Calculated properties

cubic lead telluride (space group #225) by DFT (r2SCAN) (remark: a coarse k-mesh leaves it low) -> optical dielectric constant 20.6; vs experiment: electronic permittivity 32.8 (NaCl type, 300 K)
tetragonal silver gallium sulfide (space group #122) by DFT (r2SCAN) (remark: a coarse k-mesh leaves it low) -> optical dielectric constant 6.1; vs experiment: electronic permittivity 5.7 (chalcopyrite)